Computed values

antipolar orthorhombic (Pbca) ZrO2 with Ce on 12.5% of the cation sites, clamped to the polar phase's (111) plane at -2% biaxial strain, in its own lowest orientation, one quasi-random Zr28Ce4O64 cell
functional: r²SCAN+rVV10
effective CN of Ce: 6.8
average length of bonds to Ce: 2.258 Å
effective CN of Zr: 6.8
average length of bonds to Zr: 2.142 Å
effective CN of O: 3.4
average length of bonds to O: 2.151 Å